Calculated properties

La₃Rh₄As₄ (Immm); r2SCAN; perceptual lightness L*: 74; a*: 1; CIE b*: 1; metric chroma C*_ab: 2
samarium tritelluride (SmTe₃) (Cmcm); r2SCAN+rVV10; perceptual lightness L*: 73; a*: 16; CIE b*: 17; metric chroma C*_ab: 24
ordered Sr₀.₅Ca₀.₅NiP (P3̄m1); r2SCAN; perceptual lightness L*: 75; a*: -5; CIE b*: 6; metric chroma C*_ab: 8
CsRb₂HfBr₈ (P2/m); r2SCAN+rVV10; perceptual lightness L*: 33; a*: 3; CIE b*: -6; metric chroma C*_ab: 6
La₃Rh₂Ga₄ (C2/m); r2SCAN; perceptual lightness L*: 77; a*: 2; CIE b*: 3; metric chroma C*_ab: 4
La₃Ni₃Si (C2/m); r2SCAN; perceptual lightness L*: 79; a*: 0.00; CIE b*: 1; metric chroma C*_ab: 1
Ni₈SbP₂ (C2/m); r2SCAN; perceptual lightness L*: 76; a*: 1; CIE b*: 6; metric chroma C*_ab: 6
VFeIrPt (Pmmm); r2SCAN; perceptual lightness L*: 84; a*: 0.00; CIE b*: -1; metric chroma C*_ab: 1
CaPd2Sb2 (I4/mmm); r2SCAN; perceptual lightness L*: 72; a*: 4; CIE b*: -1; metric chroma C*_ab: 4
SrSb (P6₃/mmc); r2SCAN+rVV10; perceptual lightness L*: 69; a*: -6; CIE b*: -2; metric chroma C*_ab: 6
rock-salt praseodymium monoarsenide; r2SCAN+rVV10; perceptual lightness L*: 65; a*: 1; CIE b*: -1; metric chroma C*_ab: 2
Mg₂Pt₃Au₃ (Pmmm); r2SCAN; perceptual lightness L*: 83; a*: -3; CIE b*: 2; metric chroma C*_ab: 3